Compound  Space group  Method  Remark  net spin moment [μB per atom]
WMo2Te6 (tungsten molybdenum telluride)  #187  HSE06+D3  -  0.0
HgCl  I4/mmm  HSE06+D3  -  0.0
LiP2 (lithium phosphide)  #10  r2SCAN  -  0.0
CaMgIn6  P4/mmm  r2SCAN  -  0.0
YZrAu2  Fm-3m  PBEsol  -  0.0
ordered Rb0.5Li0.5Cl  #129  r²SCAN+rVV10  -  0.0
CsRhGe (cesium rhodium germanide)  #129  r²SCAN+rVV10  -  0.0
Na2CO3  C2/c  r2SCAN  -  0.0
K2OsNCl5  #62  r²SCAN+rVV10  -  0.0
YCuW2O8 (yttrium copper tungsten oxide)  #2  r²SCAN+rVV10  -  0.0
TbPdP (terbium palladium phosphide)  #194  r2SCAN  4f moments left out  0.0
TaPt5Si  P4/mmm  r2SCAN  -  0.0
Sr-Sn compound SrSn3  #166  r2SCAN  -  0.0
Bi2Be2O5 (bismuth beryllium oxide)  #15  r2SCAN  -  0.0
defect chalcopyrite HgIn2Te4  #82  r²SCAN+rVV10  -  0.0
LiBCl4  #82  r²SCAN+rVV10  -  0.0
vacancy-ordered double perovskite rubidium hexachlorotellurate(IV)  #225  rev-vdW-DF2  -  0.0
Ca3Pt2AuAs3  P-6m2  r²SCAN+rVV10  -  0.0
Be2Ga2O5 (beryllium gallium oxide)  #20  r2SCAN  -  0.0
CsAgF6 (cesium silver fluoride)  #148  r²SCAN+rVV10  -  0.0
Li-Zn compound LiZn5  #65  r2SCAN  -  0.0
SrPtN  P4/mmm  rev-vdW-DF2  -  0.0
RbKO (rubidium potassium oxide)  #129  r2SCAN  -  0.0
As8O4  #121  r2SCAN  -  0.0
RbZr2Pd2As3 (rubidium zirconium palladium arsenide)  #115  r²SCAN+rVV10  -  0.0
PdBr2F  #71  optB86b-vdW  -  0.0
La2CBr2  P-3m1  r²SCAN+rVV10  -  0.0
Cs2Pd3H2 (cesium palladium hydride)  #166  r2SCAN  -  0.0
YZrSb  I4/mmm  r²SCAN+rVV10  the magnetic order is undecided  0.1
BaIn3Ge  I4mm  r2SCAN  -  0.0
RbNi2CoO6 (rubidium nickel cobalt oxide)  #162  r²SCAN+U  -  0.0
ScBe2P2  P-3m1  r2SCAN  -  0.0